DFT results

* Au3NbSe4 [P-43m]: hybrid DFT (HSE06) theoretical least direct gap 1.82 eV, theoretical band gap with spin-orbit coupling 1.32 eV, theoretical least direct gap with spin-orbit coupling 1.61 eV